DFT results

Y2PTe(11-20) surface [P6_3/mmc, #194], 10.1 Å film; HSE06 hybrid DFT (remark: doubtful: it includes the strain energy of another functional's geometry); surface energy: 1.12 J/m2
Hf2Te3 [P21/m], (010) surface, 9.7 Å film; GGA-PBEsol; electron work function: 4.39 eV
Cd7S3Se2Te2 [Imm2, #44], As_Te defect, 1 in 4; r2SCAN meta-GGA; lattice parameter along the a axis: 4.206 Å; unit cell dimension b: 30.40 Å; c-axis lattice parameter: 6.218 Å; mean dopant–neighbour distance over the 4 closest atoms: 2.601 Å; relative change in mean atomic volume: -1.805 %
VNi [P4/nmm, #129]; r2SCAN+rVV10; electronic DOS in a window of about ±0.4 eV centered on the Fermi energy: 0.853 states/eV per atom
Al3AsSb2 [P6_3mc, #186]; DFT-LDA; ΔE_f: -0.22 eV atom⁻¹
Zr8C5N3 [R-3m, #166], Cl_N defect, 1 in 6; HSE06 hybrid DFT; electronic DOS in a window of about ±0.4 eV centered on the Fermi energy: 0.221 states/eV per atom
Zr5Sc3Pb8 [Cm, #8]; PET-OMAD-S (machine-learned potential); elastic Debye temperature θ_D: 180.3 K
CuI [P-3m1]; rVV10; m_e*: 0.20 mₑ [measured: CuI (γ, zincblende, F-43m): electron mass = 0.3 m_e]